DFT results

HSE06 on r2SCAN geometries run on a-InGaZnO4 at a low density of 5.24 g/cm³, O atom (bonded to 1 Ga and 2 Zn at 1.80 to 1.94 Å), pristine structure from quench run 8 (remark: such values missed their lab check; a learned potential made the glass) finished: ¹⁷O quadrupole coupling constant (C_Q) = 5.00 MHz